{"formula": "Ag-Ga compound Ag3Ga2", "case": "(0001) slab, about 11 Å thick", "xc": "HSE06", "density of states within about 0.2 eV of the Fermi level [states/eV per atom]": 0.223}
{"formula": "YAuBi2", "sg": "P4/nmm", "case": "(101) surface, 8.3 Å film", "xc": "PBEsol", "density of states within about 0.2 eV of the Fermi level [states/eV per atom]": 0.495}